orthorhombic Zn2MgS3 (Imm2, No. 44), (010) slab, 11.6 Å thick film by DFT (r2SCAN) → EA 3.5 eV
monoclinic Zn2Ag4YSr9 (Cm, No. 8), dopants far apart by optPBE-vdW (remark: doubtful: it includes the strain energy of another functional's geometry) → defect–defect interaction energy (negative if attractive) -0.042 eV
CdZn5SeTe5 (P3m1), P substituting for Se, 1 in 4 by hybrid DFT (HSE06) → calculated maximum gap around the Fermi energy 1.992 eV, calculated occupied-unoccupied gap 0.000 eV
Cs2Li2TiO4 (P-1), N substituting for O (site 2 of 4), 1 in 16 by DFT (r2SCAN) → calculated maximum gap around the Fermi energy 2.406 eV, calculated occupied-unoccupied gap 1.299 eV
orthorhombic SnGeO4 (Cmmm, No. 65), Al_Sn center, x_Al = 12.5% by hybrid DFT (HSE06) (remark: doubtful: the cells may be in different spin or electronic states, so their differences needn't come from the stated change) → calculated maximum gap around the Fermi energy 3.071 eV
orthorhombic VCa2N3 (Cmc21, No. 36), N_i⁰ center, 36-atom supercell, referenced to the pure elements by DFT-PBEsol → formation enthalpy 1.6 eV
orthorhombic AlGa3Pd4La2 (C222, No. 21), Pt_Pd center (site 1 of 3), 1-in-12 replacement by SOGGA11 → electronic DOS in a window of about ±0.4 eV centered on the Fermi energy 0.653 states/eV per atom
trigonal FeTi3S6 (P-31c, No. 163) by r²SCAN-L → electronic DOS in a window of about ±0.4 eV centered on the Fermi energy 0.539 states/eV per atom, spin polarization near the Fermi level -31.65 %, largest local magnetic moment (spin contribution) 3.182 Bohr magnetons